compound & case & functional & remark & energy relative to the bulk rutile (P42/mnm) phase and free HF at 0 K [meV per cation] \\
\hline
a free-standing (101) film of 6 cation layers cut from rutile (P42/mnm) TiO2 & 2×1 cell, with 2 HF taken up on each face per 50 Å² cell & one-shot HSE06 on r2SCAN+rVV10 orbitals and geometries & not checked against measurements; these methods wrongly put other TiO2 phases below rutile & -5.7 \\